Within DFT-PBEsol, SiGe7 in Cmm2 (under -1% of biaxial strain in the (110) plane) is found to have a lattice parameter a of 7.913 Å, a lattice parameter b of 8.031 Å and a unit-cell edge length c of 5.595 Å.
Within rev-vdW-DF2, substitutional P on the S site (P(S)) in NbWS2Te2 in P-6m2 (25% P) is found to have an electronic DOS in a window of about ±0.4 eV centered on the Fermi energy of 0.679 states/eV per atom.